Calculated properties

According to HSE, the Cr_Ti defect in anatase TiO2 (charge 0, spin 1, about C2v symmetry) has a total spin population on the Cr atoms of 2.00 electrons, a total spin population on the O atoms of -0.06 electrons and a total spin population on the Ti atoms of 0.05 electrons.